(2×2)-O/Ru(0001) (0.25 ML, hcp hollow), surface Ru atom (bonded to 9 Ru, and to N of the adsorbate; 1.2 Å below the adsorbate-free surface's top heavy atom) beside intact adsorbed benzotriazole, surface concentration Γ = 0.99 nm⁻²; PBEsol ΔSCF on r²SCAN+rVV10 geometries (remark: its lab check passed, but had no case like this); Fermi-referenced Ru 3d5/2 XPS binding energy calibrated to a single measured peak 279.76 eV; Ru 3d5/2 binding energy shift relative to the substrate peak -0.23 eV